Calculated properties

- SiH2Br* → SiHBr* + H* on Mo(110): RPBE//rev-vdW-DF2 forward activation barrier from the adsorbed reactant 0.11 eV
- CH2F2* → CHF2* + H* on Rh(111): RPBE//rev-vdW-DF2 (remark: the reactant is unbound in this method, so this means little) forward activation barrier from the adsorbed reactant 0.91 eV